First-principles data

Task: estimate the r2SCAN+rVV10 shifted to the HSE06 gap result for rhombohedral Nd3DyS6 (R-3).
Answer: static refractive index n(0) 2.34, ion-clamped dielectric constant 5.48, 589 nm refractive index 2.47, optical anisotropy Δn in the long-wavelength limit 0.035, birefringence value (Δn) at λ = 589 nm 0.036 and V-number 14

Q: What does r2SCAN+rVV10 shifted to the HSE06 gap give for orthorhombic Cs3NbSe4 (Pnma)?
A: The static refractive index n(0) is 2.14, the ion-clamped dielectric constant is 4.58, the 589 nm refractive index is 2.31, the optical anisotropy Δn in the long-wavelength limit is 0.021, the birefringence value (Δn) at λ = 589 nm is 0.028 and the V-number is 7.6.

Task: estimate the r2SCAN shifted to the HSE06 gap + SOC result for anti-K2NiF4-type Ca4Bi2O.
Answer: static refractive index n(0) 2.97, ion-clamped dielectric constant 8.80, 589 nm refractive index 3.45, optical anisotropy Δn in the long-wavelength limit 0.146, birefringence value (Δn) at λ = 589 nm 0.150 and direct absorption onset at α = 1 μm⁻¹ 1.25 eV

Q: What does r2SCAN shifted to the HSE06 gap give for Mg2PBr (R-3m)?
A: The static refractive index n(0) is 2.41, the ion-clamped dielectric constant is 5.79, the 589 nm refractive index is 2.58, the optical anisotropy Δn in the long-wavelength limit is 0.059, the birefringence value (Δn) at λ = 589 nm is 0.097 and the direct absorption onset at α = 1 μm⁻¹ is 2.73 eV.